At the SevenNet-l3i5 (machine-learned potential) level, tetragonal CoMn2Pd (space group P4/mmm) (uniaxial strain ∥ [001]: -1%) shows an atomic volume of 13 Å³ per atom.